Sr3Rh3Zn in Cmcm / r2SCAN meta-GGA / E_form: -0.35 eV per atom
C20H20I2N8 in P-1 / r²SCAN+rVV10 / shear modulus: 6.1 GPa / E: 16.0 GPa / Poisson ratio: 0.31 / density ρ: 1.93 g/cc / hydrostatic bulk modulus: 11.0 GPa / universal elastic anisotropy index: 18
BaCuAlP2 in Cmme / r2SCAN meta-GGA / avg. Bader charge (Ba): 1.42 e / avg. Bader charge (Cu): 0.13 e / avg. Bader charge (Al): 2.15 e / avg. Bader charge (P): -1.85 e
Y2Co5B2 in Cmcm / r2SCAN meta-GGA / DOS at E_F: 0.57 per eV per atom
Ca4Al5Ge6 in Cmc21 / r2SCAN meta-GGA / resistivity × MFP, worst axis: 103 ×10⁻¹⁶ Ω m²
BaNi3(P2O7)2 in P21/c / HSE06 hybrid DFT / calculated bandgap: 5.38 eV
Ti3TaN in Pm-3m / r2SCAN meta-GGA / lightness (L*): 79 / CIELAB a*: 0.00 / CIE b*: 2 / C* value in CIELAB color space: 2
Tl4Ta2S11 in P-1 / HSE06 hybrid DFT / calculated bandgap: 2.14 eV
Na4Ce3NpS8 in R-3m / r2SCAN meta-GGA / electron effective mass: 1.20 mₑ
Ca2Cu2Ge in C2/c / r2SCAN meta-GGA / interband ε_2 at 3 eV: 8.2 / interband ε_2 at 5 eV: 5.8
Cu4Se3Br in Pmn21 / r2SCAN meta-GGA / Cu 3d partial density of states at the Fermi level per eV per Cu atom: 0.51 / Se 4p partial density of states at the Fermi level per eV per Se atom: 0.90 / Br 4p partial density of states at the Fermi level per eV per Br atom: 0.21
ScTi2InN in P4/mmm / r2SCAN meta-GGA / elastic constant C11: 239 GPa / elastic constant C12: 132 GPa / elastic constant C13: 59.3 GPa / elastic constant C33: 248 GPa / elastic constant C44: 71.2 GPa / elastic constant C66: 91.4 GPa
MgSn4 in P21/c / r2SCAN meta-GGA / resistivity × MFP, worst axis: 36.6 ×10⁻¹⁶ Ω m²
Sr2Zn3AlGe4 in P-4m2 / r2SCAN meta-GGA / elastic constant C11: 94.2 GPa / elastic constant C12: 62.1 GPa / elastic constant C13: 33.6 GPa / elastic constant C33: 131 GPa / elastic constant C44: 50.2 GPa / elastic constant C66: 31.5 GPa
Y2Ni4RhGe3 in P-4m2 / r2SCAN meta-GGA / electric field gradient V_zz at Y: -1.77 ×10²¹ V/m² / Y-site field-gradient asymmetry parameter: 0.58 / electric field gradient V_zz at Rh: -1.67 ×10²¹ V/m² / Rh-site field-gradient asymmetry parameter: 0.00
trirutile Cr2WO6 / r²SCAN+U / average Bader volume per Cr atom: 7.7 Å^3 / average Bader volume per W atom: 8.5 Å^3 / average Bader volume per O atom: 11.6 Å^3